First-principles data

Mg3Te2Se (#9); r2SCAN+rVV10; mean electron effective mass: 0.21 m_e